## cleavage of CH₂OH* into CHOH* and H* on Al/Cu-terminated η2-CuAl(001) (setting with b shortest and a longest)
rev-vdW-DF2 results
dTS(C-H), breaking bond: 2.21 angstrom
absolute value of the transition-state imaginary frequency, frozen slab: 257 1/cm
q_ads(TS), net Bader charge: -1.02 e
zero-point vibrational energy correction to the forward reaction barrier: -0.17 eV

## the gas-phase oxidative addition Rh(CH2CHCH2)(CO)2 + PH3 → RhH(CH2CHCH2)(PH2)(CO)2
ωB97X-D3(BJ) results
q(Rh) (Hirshfeld, reactant 1): 0.16 e
length of the phosphorus–hydrogen bond that reacts in the second reactant: 1.42 angstrom
P-H Mayer BO (reacting bond, reactant 2): 0.98
Hirshfeld charge at the P center of the second reactant: 0.02 e